{"formula": "monoclinic hafnium oxide", "case": "titanium interstitial, total magnetic moment 0 μB for q = +4 and 1 μB for q = +3", "xc": "DD-r²SCAN", "remark": "the host also self-traps holes; such barriers missed their lab check, and real ones can be far lower", "classical hole capture barrier at charge +3 from the configuration coordinate diagram [eV]": 0.27, "Marcus-theory energy barrier to hole capture, initial charge +3 [eV]": 0.22}